Computed values

Q: What does harmonic transition-state theory on RPBE//rev-vdW-DF2 give for surface dissociation AlH(N(CH3)2)* → AlH* + N(CH3)2* on RuAl(110) with Al/Ru termination?
A: The log10 of the forward rate constant in s⁻¹ (200 °C) is -6.0, the log10 of the forward rate constant in s⁻¹ (300 °C) is -3.0, the log10 of the forward rate constant in s⁻¹ (400 °C) is -0.9 and the log10 of the backward rate constant in s⁻¹ (300 °C, per site at unit coverages) is 9.8.